DFT results

At the DFT-r2SCAN level, LaRu2Al10 in No. 63 shows a root mean square Fermi velocity of 3.75 10⁵ m/s, an unscreened plasma frequency along a of 2.05 eV, a plasma frequency along the b axis of 2.32 eV and a plasma frequency ωp along c of 2.25 eV. According to DFT-r2SCAN, Y4GaN3 in No. 194 has a root mean square Fermi velocity of 5.92 10⁵ m/s, an unscreened plasma frequency along a of 4.20 eV, a plasma frequency along the b axis of 4.20 eV and a plasma frequency ωp along c of 0.97 eV. At the DFT-r2SCAN level, La3Bi2Se in Immm shows a root mean square Fermi velocity of 5.80 10⁵ m/s, an unscreened plasma frequency along a of 2.88 eV, a plasma frequency along the b axis of 3.30 eV and a plasma frequency ωp along c of 3.08 eV. At the DFT-r2SCAN level, Sc3SiS2 in No. 71 shows a root mean square Fermi velocity of 6.63 10⁵ m/s, an unscreened plasma frequency along a of 3.89 eV, a plasma frequency along the b axis of 4.49 eV and a plasma frequency ωp along c of 4.03 eV. At the DFT-r2SCAN level, CrPd4 in I4/m shows a root mean square Fermi velocity of 3.07 10⁵ m/s, an unscreened plasma frequency along a of 3.93 eV, a plasma frequency along the b axis of 3.93 eV and a plasma frequency ωp along c of 4.18 eV. At the DFT-r2SCAN level, SrNiAs2 in No. 63 shows a root mean square Fermi velocity of 5.77 10⁵ m/s, an unscreened plasma frequency along a of 4.01 eV, a plasma frequency along the b axis of 2.27 eV and a plasma frequency ωp along c of 4.73 eV. At the DFT-r2SCAN level, L12-ordered Cu3Ag shows a root mean square Fermi velocity of 11.42 10⁵ m/s, an unscreened plasma frequency along a of 8.52 eV, a plasma frequency along the b axis of 8.52 eV and a plasma frequency ωp along c of 8.52 eV. According to DFT-r2SCAN, SrPtZn in Pnma has a root mean square Fermi velocity of 6.86 10⁵ m/s, an unscreened plasma frequency along a of 3.77 eV, a plasma frequency along the b axis of 4.58 eV and a plasma frequency ωp along c of 3.99 eV. According to DFT-r2SCAN, Sc2AgAl in No. 225 has a root mean square Fermi velocity of 4.08 10⁵ m/s, an unscreened plasma frequency along a of 3.48 eV, a plasma frequency along the b axis of 3.48 eV and a plasma frequency ωp along c of 3.48 eV. According to DFT-r2SCAN, B2 PdAl has a root mean square Fermi velocity of 11.32 10⁵ m/s, an unscreened plasma frequency along a of 8.32 eV, a plasma frequency along the b axis of 8.32 eV and a plasma frequency ωp along c of 8.32 eV. At the DFT-r2SCAN level, Pt2Si3 in No. 194 shows a root mean square Fermi velocity of 9.49 10⁵ m/s, an unscreened plasma frequency along a of 6.52 eV, a plasma frequency along the b axis of 6.52 eV and a plasma frequency ωp along c of 4.81 eV. At the DFT-r2SCAN level, TiV2C in No. 129 shows a root mean square Fermi velocity of 2.38 10⁵ m/s. At the DFT-r2SCAN level, Sc4HfN4 in No. 166 shows a root mean square Fermi velocity of 4.13 10⁵ m/s, an unscreened plasma frequency along a of 4.20 eV, a plasma frequency along the b axis of 4.20 eV and a plasma frequency ωp along c of 1.80 eV. At the DFT-r2SCAN level, Nb3Te2 in No. 139 shows a root mean square Fermi velocity of 5.50 10⁵ m/s, an unscreened plasma frequency along a of 4.90 eV, a plasma frequency along the b axis of 4.90 eV and a plasma frequency ωp along c of 1.22 eV. According to DFT-r2SCAN, V2AlC MAX phase in P63/mmc has a root mean square Fermi velocity of 3.46 10⁵ m/s, an unscreened plasma frequency along a of 4.74 eV, a plasma frequency along the b axis of 4.74 eV and a plasma frequency ωp along c of 2.18 eV. At the DFT-r2SCAN level, CsBa2Bi2O7 in No. 139 shows a root mean square Fermi velocity of 5.58 10⁵ m/s, an unscreened plasma frequency along a of 2.65 eV, a plasma frequency along the b axis of 2.65 eV and a plasma frequency ωp along c of 0.41 eV. At the DFT-r2SCAN level, Ti6N in No. 162 shows a root mean square Fermi velocity of 1.97 10⁵ m/s, an unscreened plasma frequency along a of 2.06 eV, a plasma frequency along the b axis of 2.06 eV and a plasma frequency ωp along c of 2.58 eV. At the DFT-r2SCAN level, NiCu3 in No. 221 shows a root mean square Fermi velocity of 6.02 10⁵ m/s, an unscreened plasma frequency along a of 6.24 eV, a plasma frequency along the b axis of 6.24 eV and a plasma frequency ωp along c of 6.24 eV. At the DFT-r2SCAN level, AuTl2Sn3 in No. 8 shows a root mean square Fermi velocity of 7.84 10⁵ m/s, an unscreened plasma frequency along a of 4.90 eV, a plasma frequency along the b axis of 4.68 eV and a plasma frequency ωp along c of 4.25 eV. According to DFT-r2SCAN, MoRu2 in No. 63 has a root mean square Fermi velocity of 4.28 10⁵ m/s, an unscreened plasma frequency along a of 4.67 eV, a plasma frequency along the b axis of 5.40 eV and a plasma frequency ωp along c of 6.66 eV. At the DFT-r2SCAN level, 211 MAX phase Ta2AlC shows a root mean square Fermi velocity of 6.86 10⁵ m/s, an unscreened plasma frequency along a of 5.96 eV, a plasma frequency along the b axis of 5.96 eV and a plasma frequency ωp along c of 2.49 eV. According to DFT-r2SCAN, Mg4Pt2Cd in No. 166 has a root mean square Fermi velocity of 7.54 10⁵ m/s, an unscreened plasma frequency along a of 5.88 eV, a plasma frequency along the b axis of 5.88 eV and a plasma frequency ωp along c of 3.91 eV. According to DFT-r2SCAN, W2Si in Fddd has a root mean square Fermi velocity of 3.95 10⁵ m/s, an unscreened plasma frequency along a of 3.19 eV, a plasma frequency along the b axis of 3.95 eV and a plasma frequency ωp along c of 2.72 eV. According to DFT-r2SCAN, Ta2Au in Fmmm has a root mean square Fermi velocity of 6.41 10⁵ m/s, an unscreened plasma frequency along a of 6.25 eV, a plasma frequency along the b axis of 6.40 eV and a plasma frequency ωp along c of 4.63 eV. According to DFT-r2SCAN, B1 HfN has a root mean square Fermi velocity of 11.36 10⁵ m/s, an unscreened plasma frequency along a of 9.35 eV, a plasma frequency along the b axis of 9.35 eV and a plasma frequency ωp along c of 9.35 eV. According to DFT-r2SCAN, Sr4Cd2N in No. 141 has a root mean square Fermi velocity of 2.43 10⁵ m/s, an unscreened plasma frequency along a of 1.53 eV, a plasma frequency along the b axis of 1.53 eV and a plasma frequency ωp along c of 1.22 eV. At the DFT-r2SCAN level, Sc3Ge in No. 86 shows a root mean square Fermi velocity of 1.24 10⁵ m/s, an unscreened plasma frequency along a of 1.01 eV, a plasma frequency along the b axis of 1.01 eV and a plasma frequency ωp along c of 1.73 eV. According to DFT-r2SCAN, Sc2ZnN in No. 63 has a root mean square Fermi velocity of 3.26 10⁵ m/s, an unscreened plasma frequency along a of 4.28 eV, a plasma frequency along the b axis of 1.35 eV and a plasma frequency ωp along c of 2.19 eV. According to DFT-r2SCAN, Y6MgNi2 in No. 71 has a root mean square Fermi velocity of 1.49 10⁵ m/s, an unscreened plasma frequency along a of 1.66 eV, a plasma frequency along the b axis of 1.54 eV and a plasma frequency ωp along c of 1.53 eV. At the DFT-r2SCAN level, NaAg8Al4 in No. 139 shows a root mean square Fermi velocity of 9.12 10⁵ m/s, an unscreened plasma frequency along a of 5.35 eV, a plasma frequency along the b axis of 5.35 eV and a plasma frequency ωp along c of 4.73 eV. At the DFT-r2SCAN level, tetragonal Mo5Si3 shows a root mean square Fermi velocity of 3.62 10⁵ m/s, an unscreened plasma frequency along a of 3.51 eV, a plasma frequency along the b axis of 3.51 eV and a plasma frequency ωp along c of 3.21 eV. At the DFT-r2SCAN level, Sc2ZnS in Cmcm shows a root mean square Fermi velocity of 3.72 10⁵ m/s, an unscreened plasma frequency along a of 3.59 eV, a plasma frequency along the b axis of 2.71 eV and a plasma frequency ωp along c of 3.77 eV.